We ran r²SCAN on Ni5Pt3 (P2/m) and found that its net spin moment is 0.66 Bohr magnetons per atom.
When AlAsGe2 (P222_1) is calculated with r²SCAN+rVV10, the net spin moment is 0.00 Bohr magnetons per atom.
We ran r²SCAN on CsLaIr4Ge4 (P4/nmm) and found that its net spin moment is 0.00 Bohr magnetons per atom.
We ran r²SCAN on ordered Sn0.75Ge1.25S3 (P2_1) and found that its net spin moment is 0.00 Bohr magnetons per atom.
We ran r²SCAN on Mg3V3O8 (R-3m) and found that its net spin moment is 0.00 Bohr magnetons per atom.
We ran r²SCAN on Cu2SSe3SnZn (P1) and found that its net spin moment is 0.00 Bohr magnetons per atom.
When Mo2N10Ta7Tl (Pmn2_1) is calculated with r²SCAN+rVV10, the net spin moment is 0.00 Bohr magnetons per atom.
We ran r²SCAN+rVV10 on GaIn5KPt3 (Pmmn) and found that its net spin moment is 0.00 Bohr magnetons per atom.